1. Mg<sub>2</sub>TeSe (P4/mmm, #123), (1+1) SL: GLLB-SC effective mass of electrons 0.28 m_0
2. BaIn<sub>2</sub>Se<sub>4</sub> (I422, #97): BEEF-vdW effective mass of electrons 0.24 m_0
3. CV2 (P-3m1), +3% uniaxial strain along [0001]: HSE12 DOS near E<sub>F</sub> (about ±0.2 eV) 0.245 states/eV per atom, energy relative to the unstrained structure 13.43 meV per atom, uniaxial tensile stress (negative in compression) 12.34 GPa
4. Nb<sub>4</sub>CN (C2/m, #12): PET-OMat-S (machine-learned potential) Voigt–Reuss–Hill shear modulus 89.24 GPa, E<sub>Hill</sub> 234.6 GPa, Poisson's ratio (Hill) 0.315, polycrystalline P-wave velocity 6.516 km s⁻¹, polycrystalline transverse sound velocity 3.388 km s⁻¹, Debye temperature from elastic constants 466.6 K
5. HfTaPd10 (C2/m): PET-MAD-S 1.6 (machine-learned potential) volume per atom 15.4 Å3/atom
6. TiC (P6/mmm): hybrid DFT (HSE06) DOS near E<sub>F</sub> (about ±0.2 eV) 0.294 states/eV per atom
7. BaPt3Cu2 (P6/mmm): MACE-MPA-0 (machine-learned potential) (remark: without LO-TO splitting) maximum zone-center phonon frequency (no LO-TO splitting) 207 cm^-1
8. Nb8AsP7 (Cmm2), at 6 GPa: DFT (r2SCAN) volume per atom 15.7 Å3/atom
9. In3P2As (Pmn21): LMBJ hole effective mass (harmonic mean over directions) 0.217 m_0
10. V<sub>2</sub>TiO<sub>5</sub> (Cmcm, #63), keeping the Al<sub>2</sub>TiO<sub>5</sub> lattice: DFT (r2SCAN) magnetization M 0.50 μB per atom
11. RbNaZn<sub>2</sub>Sb<sub>2</sub> (P-3m1, #164): PET-OMat-S (machine-learned potential) frequency of the lowest Γ-point optical mode (negative values denote imaginary frequencies) 37.50 cm^-1
12. Au<sub>2</sub>AgSn (I-4m2, #119): DFT (r2SCAN) volume per atom 18.9 Å3/atom